Calculated properties

At the DFT (PBEsol) level, the Hf₃Co₂NiSi₃(112̄0) surface (space group P3m1) (7.9 Å thick film) shows an electron work function of 4.02 eV.
According to r2SCAN+SOC, the CaPtAl(010) surface (space group Pbcm) (7.5 Å thick film) has an electron work function of 3.26 eV.
At the DFT-LDA level, the (110) surface of MgRhCuSn (space group F-43m) (11.1 Å film) shows an electron work function of 4.43 eV.
At the DFT (PBEsol) level, the MgYNi₂Si₂(101̄0) surface (space group P3̄m1) (17.4 Å thick film) shows an electron work function of 4.75 eV.
At the HSE06 hybrid DFT level, the Au₂In(100) surface (space group Cmc2₁) (4.4 Å thick film) (remark: doubtful: the cells may differ in a second way, such as a distortion that only some of them made, so their differences needn't come from the stated change) shows an electron work function of 4.32 eV.
According to MS0, a (110) film of BaCa2Mg (about 12 Å thick (on the ordered crystal's own axes)) has an electron work function of 2.60 eV.
At the DFT (PBEsol) level, the (100) surface of CaNi4Sb2 (space group I4/mcm) (7.6 Å film) shows an electron work function of 4.44 eV.
At the r2SCAN meta-GGA level, the CoNiAs(101̄0) surface (space group P6̄2m) (10.4 Å thick film) shows an electron work function of 4.81 eV.
According to HSE06 hybrid DFT, the Au₃Sn₂Ge₂(001) surface (space group C2/m) (18.7 Å thick film) has an electron work function of 4.47 eV.
At the MS0 level, the Ti₂WRu(110) surface (space group P4/mmm) (6.5 Å thick film) shows an electron work function of 4.59 eV.
According to rev-vdW-DF2, the Sr₂Bi₂O₂Se₃(010) surface (space group C2/m) (6.1 Å thick film) has an electron work function of 3.76 eV.
According to HSE06 hybrid DFT, the V₂Ru₂Ga(010) surface (space group Cmcm) (10.6 Å thick film) has an electron work function of 5.13 eV.
According to r2SCAN+D3(BJ)-ATM, the TiVRhGa(110) surface (space group F4̄3m) (8.6 Å thick film) has an electron work function of 4.43 eV.
At the r2SCAN meta-GGA level, the (100) surface of MgLaSn (space group P4/nmm) (18.4 Å film) shows an electron work function of 3.42 eV.
At the DFT (PBEsol) level, the Ti₂Ru₃Ni₂Al₃(110) surface (space group P4mm) (6.4 Å thick film) shows an electron work function of 4.75 eV.
According to HSE06 hybrid DFT, a (010)-cut slab of ordered InP₀.₄Sb₀.₆ (approximately 9 Å thick, indexed in the unit cell of the ordered structure) has an electron work function of 4.55 eV.
At the HSEsol level, the Ca₂Zn₃(100) surface (space group Immm) (6.6 Å thick film) shows an electron work function of 3.04 eV.
According to DFT (PBEsol), the (001) surface of Au8Zn2Sn (space group C2/m) (12.8 Å film) has an electron work function of 4.84 eV.
According to r2SCAN meta-GGA, the (100) surface of KAu3Sn3 (space group Pmmn) (11.6 Å film) has an electron work function of 3.87 eV.
According to DFT-LDA, a (101̄0)-cut slab of VNi₃ (~8 Å thick) has an electron work function of 5.05 eV.
At the DFT (PBEsol) level, the CaCu₂P₂(100) surface (space group P4/nmm) (6.0 Å thick film) shows an electron work function of 4.34 eV.
According to vdW-DF3-opt1, the (100) surface of HfVGe (space group P4/nmm) (11.0 Å film) has an electron work function of 4.33 eV.
According to TM, the (10-10) surface of TiNb2Zn6 (space group P6/mmm) (6.3 Å film) has an electron work function of 4.91 eV.
According to r2SCAN meta-GGA, a (100)-cut slab of Rh₄Ni₅ (~8 Å slab cut parallel to the {110} planes of the cubic parent structure) (remark: doubtful) has an electron work function of 4.31 eV.
At the r2SCAN meta-GGA level, the Au₃Ge₂(010) surface (space group P1̄) (5.3 Å thick film) shows an electron work function of 4.62 eV.
According to DFT-LDA, the CsInBr₃(110) surface (space group P1̄) (8.4 Å thick film) has an electron work function of 5.04 eV.
According to r2SCAN meta-GGA, the LaNi₄In₆(001) surface (space group I4̄2m) (14.2 Å thick film) has an electron work function of 4.37 eV.
According to HSE06 hybrid DFT, a (110) film of Ti6C5 (about 9 Å thick, with Nb for the outermost Ti) (remark: doubtful) has an electron work function of 2.92 eV.
According to r2SCAN meta-GGA, a (110)-cut slab of Ta₄WRu (ca. 9 Å thick, outermost ruthenium exchanged for iron) has an electron work function of 4.61 eV.
According to r2SCAN+D3(BJ)-ATM, the Hf₃Pd₅(110) surface (space group P4/mmm) (4.8 Å thick film) has an electron work function of 4.13 eV.
According to HSE06 hybrid DFT, the TiIrO₄(110) surface (space group I4₁md) (6.9 Å thick film) has an electron work function of 7.05 eV.
At the optB88-vdW level, the (100) surface of LaRh2P2 (space group I4/mmm) (4.1 Å film) shows an electron work function of 3.87 eV.